DFT results

Compound  Case  Theory  Remark  Result
one Ir atom on free-standing graphene with a six-atom hole (one ring) whose 6 rim atoms are replaced by O  at the transition state for passing through  r2SCAN+rVV10  -  distance from the sheet's mid-plane 1.91 Å; Bader partial charge of iridium 0.25 e; m_Hirshfeld(Ir) 2.12 μ_B; shortest Ir-C distance 1.92 Å; energy required to deform the sheet 2.29 eV
free-standing defect-free H-phase WSe₂ monolayer with one Mn adatom, at 6% biaxial tensile strain  at the highest point of the minimum-energy path through the sheet  r2SCAN+rVV10  -  distance from the sheet's mid-plane 1.95 Å; Bader partial charge of manganese 0.83 e; m_Hirshfeld(Mn) 3.93 μ_B; N↑ − N↓ 3 μ_B; shortest Mn-Se distance 2.28 Å; shortest Mn-W distance 2.48 Å
Au adatom on freestanding 1H-MoS₂ (monolayer, ε = 6% biaxial tension) with one S vacancy on each side, nearest to each other  adsorbed state, relaxed  r2SCAN+rVV10  this method missed its lab check  distance from the sheet's mid-plane 1.72 Å
single C atom interacting with a perfect free-standing monolayer of 1H-MoS₂  at a site where it displaces an atom of the sheet  r2SCAN+rVV10  bonds of the sheet break open  distance from the midplane of the sheet 1.24 Å; lateral dist. to defect center 1.83 Å; shortest distance between the guest C and the S atoms of the sheet 1.62 Å; shortest distance between the guest C and the Mo atoms of the sheet 2.20 Å